First-principles data

Crystal; System; Theory; Remark; Binding energy before reaction (negative if bound) [eV]; ΔE_rxn from the separated reactants to the separated products [eV]; Reaction energy ΔE, separated reactants → separated products, at the most favorable site found [eV]; Product-complex energy relative to the separated reactants (products adsorbed, not yet desorbed) [eV]; Energy required to desorb the gaseous product [eV]
α-cristobalite SiO₂(101) surface with a single-silanol density of 4.9 nm⁻²; "reaction O-SiMe3* + N2O → O-SiMe2(OMe)* + N2 (oxidant's insertion; following O-H* + SiMe3(NMe2) → O-SiMe3* + HNMe2; the grafted Si is bonded to one O of the surface), 1.63 nm² surface cell"; rev-vdW-DF2//r2SCAN+rVV10; not checked against measurements; -0.24; -2.88; -2.93; -3.01; 0.13